Calculated properties

We ran TPSS on Ni2 Pt1 Si4 Ti1 in Pm, No. 6 (on the lattice of ZrPtNi2Si4) and found that its near-Fermi-level density of states (DOS, window half-width ≈ 0.2 eV) is 0.410 states/eV per atom.
When Mo1 N2 Nb1 in P6₃/mmc, No. 194 is calculated with WC, the near-Fermi-level density of states (DOS, window half-width ≈ 0.2 eV) is 0.332 states/eV per atom.
We ran DFT-PBEsol on TiCu in P4/mmm (remark: doubtful) and found that its near-Fermi-level density of states (DOS, window half-width ≈ 0.2 eV) is 0.891 states/eV per atom and its spin polarization around the Fermi energy is -9.04 %.
When CrCo2Al in Fm-3m (+0.5% biaxial strain in the (111) plane) is calculated with DFT (LDA), the near-Fermi-level density of states (DOS, window half-width ≈ 0.2 eV) is 1.065 states/eV per atom, the mean Fermi velocity ⟨v_F⟩ is 1.208 10⁵ m/s, the spin polarization around the Fermi energy is 95.82 % and the maximum site-projected spin moment is 1.388 μ_B.
We ran DFT (LDA) on C1 N1 Nb1 Ru1 in P6̄m2, No. 187 and found that its near-Fermi-level density of states (DOS, window half-width ≈ 0.2 eV) is 0.739 states/eV per atom and its mean Fermi velocity ⟨v_F⟩ is 3.872 10⁵ m/s.
When Al1 Cu1 in Pm3̄m, No. 221 is calculated with DFT-PBEsol, the near-Fermi-level density of states (DOS, window half-width ≈ 0.2 eV) is 0.322 states/eV per atom and the relative energy vs. the C2/m polymorph is 73.33 meV per atom.
We ran DFT (r2SCAN) on Ag3 Sn1 in P6̄m2, No. 187 (at 7.5 GPa) and found that its near-Fermi-level density of states (DOS, window half-width ≈ 0.2 eV) is 0.247 states/eV per atom and its mean Fermi velocity ⟨v_F⟩ is 13.11 10⁵ m/s.
When Li1 Mg7 in P6̄m2, No. 187 is calculated with AM05, the near-Fermi-level density of states (DOS, window half-width ≈ 0.2 eV) is 0.386 states/eV per atom.